DFT results

At the HSE06 level, RbCrTe2 [R3m] shows a magnetization M of 0.75 Bohr magnetons per atom.

At the r²SCAN level, trigonal Al3Cu3S5Se [P31m, trigonal] shows a cell volume per atom of 19.0 Å³ per atom.

According to GGA-PBEsol, tetragonal GaNaO4Si [I-4, tetragonal] has a CBM effective mass of 0.45 m_e.

At the HSE06 level, tetragonal Pd2V3 [I4/mmm, tetragonal] shows a formation enthalpy of -0.29 eV atom⁻¹.

According to r²SCAN, orthorhombic Pb3SSe2SnTe [Pmm2, orthorhombic] (-1% strain applied along the [100] axis) has a d_max from Se to its first coordination shell of 3.338 angstrom and an average transverse strain of 0.319 %.

According to LAK, Ta5W [Cmmm] has an average DOS within approximately ±0.2 eV of the Fermi level of 1.006 states/eV per atom.

According to GGA-PBEsol, MgZn7O8 [P3m1] (+3% biaxial strain in the (0001) plane) has a computed min. direct gap of 1.008 eV.

According to r2SCAN+SOC, monoclinic In3SSe [P2/m, monoclinic] has an average DOS within approximately ±0.2 eV of the Fermi level of 0.192 states/eV per atom.

At the HSE06 level, In2SeI4 [I4/mmm] shows a min. optical phonon freq. at Γ (imag. as negative) of 19.24 1/cm.

According to vdW-DF3-opt1, rhombohedral Ca2Cu3Sn [R-3m, rhombohedral] (lattice parameters set to Ca2Pt3Sn values) has a computed energy gap of 0.00 eV.

According to PET-OMat-S (machine-learned potential), Zr2NbCo2 [Immm] has a formation enthalpy of -0.25 eV atom⁻¹.

At the rev-vdW-DF2 level, tetragonal As2La2O2PdZn [P-4m2, tetragonal] (+0.8% strain applied along the [100] axis) shows an average DOS within approximately ±0.2 eV of the Fermi level of 0.448 states/eV per atom.

According to WC, trigonal Au3Ca2 [P-3m1, trigonal] has a min. optical phonon freq. at Γ (imag. as negative) of 58.72 1/cm.

At the r²SCAN level, tetragonal ordered Cd0.6Hg0.4Te [I-4m2, tetragonal] (remark: doubtful: two programs disagree under PBEsol) shows a mean κ_lat (T = 300 K) of 1.202 W/m·K, a κ_lat ⊥ c at 300 K of 1.286 W/m·K and a directionally averaged lattice thermal conductivity at 300 K without isotope scattering of 1.205 W/m·K.

According to GGA-PBEsol, hexagonal MoN2Zn [P63/mmc, hexagonal] (remark: doubtful: the gap is so narrow that the bands may be inverted) has a directional harmonic mean hole mass ⟨1/mh*⟩⁻¹ of 0.800 m_e.

At the LDA level, MnRh2Al3 [P4/mmm] (on the lattice of MnCo2Al3) shows a computed energy gap of 0.00 eV.

At the TASK level, tetragonal Ag2ClCs3 [P4/mmm, tetragonal] shows a directional harmonic mean hole mass ⟨1/mh*⟩⁻¹ of 0.364 m_e.

At the r²SCAN level, Rb2AuAgTe2 [C2/m] shows a computed energy gap of 1.78 eV.

At the r²SCAN level, cubic CaNaP [F-43m, cubic] shows a formation enthalpy of -0.99 eV atom⁻¹.

According to GGA-PBEsol, InGaAl4Sb6 [P3m1] has an elastic stiffness c44 of 21.44 GPa, a Voigt-Reuss-Hill Poisson ratio ν_VRH of 0.276, a theoretical Vickers hardness (Hv, empirical model) of 4.077 GPa, a polycrystalline P-wave velocity of 4.294 km s⁻¹, a polycrystalline transverse sound velocity of 2.389 km s⁻¹ and a θD^el of 255.1 K.

At the HSE06 level, orthorhombic NiPt2Zn [Cmmm, orthorhombic] shows a cell volume per atom of 13.5 Å³ per atom.

According to HSE06, tetragonal AlGa2NP2 [I-4m2, tetragonal] (-3% strain applied along the [001] axis) has a computed energy gap of 1.78 eV.

At the GGA-PBEsol level, wurtzite AlP shows a min. optical phonon freq. at Γ (imag. as negative) of 97.85 1/cm, a mean κ_lat (T = 300 K) of 74.07 W/m·K, a κ_lat ⊥ c at 300 K of 74.72 W/m·K, a lattice thermal conductivity κL along c at 300 K of 72.78 W/m·K and a directionally averaged lattice thermal conductivity at 300 K without isotope scattering of 74.07 W/m·K. Experiment gives AlP (cubic, F-43m) a thermal conductivity of 92 W/(m K). Experiment gives AlP (zincblende, F-43m) a thermal conductivity of 0.9 W/(cm K).

At the LDA level, MgGa2GeN4 [I-42m] shows a CBM effective mass of 0.21 m_e.

According to HSE06, triclinic O5SSeTl2 [P1, triclinic] (remark: without LO-TO splitting) has a maximum zone-center phonon frequency (no LO-TO splitting) of 1124 1/cm.

At the Stillinger-Weber (force field) level, rhombohedral CdHg2Se5Zn2 [R3m, rhombohedral] (under biaxial strain of +1.2% in the (0001) plane) shows a total energy per atom referenced to zero strain of 2.541 meV per atom and an average in-plane stress (σxx + σyy)/2 (tensile > 0) of 1.320 GPa.

At the BEEF-vdW level, Y2SnN [R-3m] shows an average DOS within approximately ±0.2 eV of the Fermi level of 0.292 states/eV per atom and a ⟨vF⟩ of 5.877 10⁵ m/s.

According to PBEsol+D3(BJ)-ATM, tetragonal Mg2N2OSSc2 [I4/mmm, tetragonal] (remark: doubtful) has a low-frequency dielectric constant of 155.2.

At the r²SCAN level, Cu2SiSe3 [Cc] shows a formation enthalpy of -0.35 eV atom⁻¹.

According to HSE06, rhombohedral As2Ga5N3 [R3m, rhombohedral] (at p = 5 GPa) has a cell volume per atom of 14.9 Å³ per atom.

At the r2SCAN+rVV10+SOC level, tetragonal ordered Cd0.75Zn0.25Se [I-42m, tetragonal] shows a computed min. direct gap of 1.052 eV.

At the HSE06 level, monoclinic Al3GaP3Sb [Cm, monoclinic] shows a formation enthalpy of -0.50 eV atom⁻¹.